Simulation summary

According to HSE06@PBE, CdPtCl$_{6}$ in R$\bar{3}$m has a calculated energy gap of 3.06 eV. At the PBEsol level, KRbCo2O3 in R-3m (on the lattice of KRbSn2O3) shows an electronic density of states near the Fermi level (within about 0.2 eV) of 0.537 states/eV per atom, a degree of spin polarisation around E$_{F}$ of -22.67 % and a highest spin magnetic moment among all atomic sites of 1.265 μ_B. At the PBE level, stannous iodide in P4$_{2}$/mnm shows an a-axis lattice constant of 7.620 Å, a c of 4.707 Å, a calculated density of 4.527 g/cm3 and an average nearest-neighbor distance of 3.202 Å. As measured, SnI2 (monoclinic, C2/m) has a density of 5.28 g/cm³. According to AM05, hcp hafnium metal has an electronic density of states near the Fermi level (within about 0.2 eV) of 0.790 states/eV per atom. According to EAM (force field), MgAl$_{2}$ in Cmcm has an average volume per atom of 18.5 Å^3/atom. According to PBEsol, rocksalt potassium fluoride (uniaxially strained by +2% along [001], zero transverse strain) has an average nearest-neighbor distance of 2.655 Å, a minimum first-shell coordination distance d$_{min}$ of K of 2.655 Å and a longest K–X distance (X = first-shell neighbor) of 2.708 Å. At the PBEsol level, ordered In$_{0.8}$Ga$_{0.2}$P$_{0.6}$Sb$_{0.4}$ in R3m shows an average volume per atom of 27.8 Å^3/atom. At the PBEsol level, ScSnSe$_{2}$I in I$\bar{4}$m2 shows an average volume per atom of 32.4 Å^3/atom. At the r2SCAN level, ordered Ti$_{0.75}$Zr$_{0.25}$O$_{2}$ in P$\bar{4}$m2 shows an average volume per atom of 10.2 Å^3/atom. At the PBE level, Ga$_{2}$AlAs$_{3}$ in P$\bar{4}$m2 (P$\bar{4}$m2-type order, 44% pairs of dissimilar atoms) (remark: doubtful: it includes the strain energy of another functional's geometry) shows a heat of formation of -0.39 eV per atom. According to PET-OMat-S (machine-learned potential), LiPdGa$_{2}$ in Fm$\bar{3}$m (under 15 GPa) (remark: without LO-TO splitting) has a top zone-centre optical mode of 416 cm-1. At the PBEsol level, Hf3Sn3N8 in R-3m shows an average volume per atom of 13.1 Å^3/atom.